Crystal, Space group, System, Theory, Configurational energy relative to the ordered P1 structure containing 46% unlike pairs [meV atom⁻¹]
Si3GeN4SeO, #1, ordered P1 structure with 54% unlike-atom pairs, PBEsol, 64.18